First-principles data

We ran HSE06 on O vacancy with added Cl near the amorphous La2O3/amorphous SiO2 interface (1.8 Å into the a-La2O3 from interface 1) (remark: one site in one model; this method missed its lab check) and found that its isotropic hyperfine coupling constant A_iso of the 139La nucleus with the most spin density, charge state 0 is 252.3 MHz.